## monoclinic ZrO2 in P21/c, W on Zr's site, charge +1, spin 1/2, about C1 symmetry, nucleus: Zr with 7 O at 2.04 to 2.27 Å, 3.33 Å from the atom with the most spin
PBEsol on HSE06 geometries results
remark: hardly checked against measurements for such a metal; the isotropic part is numerically unsure by about 3 MHz; the isotropic part lacks core polarization
a_iso(⁹¹Zr): -5.86 MHz